DFT results

Gd2Ni2Zn (Immm), (011) surface by DFT-r2SCAN -> work function 2.83 eV
Gd₂Zn(107) slab (I4/mmm, no. 139) by DFT-r2SCAN -> work function 3.15 eV
SmPdSn(201) slab (Pnma, no. 62) by DFT-r2SCAN -> work function 3.48 eV
TmAuAl2 (Cmcm), (021) surface by DFT-r2SCAN -> work function 3.58 eV
Co2TiSn (P4/mmm), (111) surface by DFT-r2SCAN -> work function 4.07 eV
cubic BaPtAs(210) slab by DFT-r2SCAN -> work function 2.96 eV
Sr2PdSn6 (Cmce), (223) surface by DFT-PBEsol -> work function 3.75 eV
LiMg2Ga (Fm-3m), (111) surface by DFT-r2SCAN -> work function 2.77 eV
Ti₂MoIr(221) slab (Fm3̄m, no. 225) by DFT (LDA) -> work function 4.20 eV
V₂Ru(105) slab (I4/mmm, no. 139) by DFT-r2SCAN -> work function 4.12 eV
Ta₂WB₂(111) slab (P4/mbm, no. 127) by DFT-r2SCAN -> work function 4.64 eV
L21 Co₂TiAl(110) slab by DFT-r2SCAN -> work function 4.51 eV